the reaction CoCp2* → Co(Cp)* + (Cp)* on Al/Co-terminated CoAl(110)
functional: harmonic transition-state theory on optB88-vdW//rev-vdW-DF2
remark: the same calculation in rev-vdW-DF2 missed its lab check on barriers; the saddle has no imaginary mode on a rigid slab; DFT didn't follow the whole path
log10 of the reverse reaction rate per site in s⁻¹ at unit coverages and 300 °C: -8.8
log10 of the reactive uptake coefficient per gas-surface collision at T = 300 °C: -3.4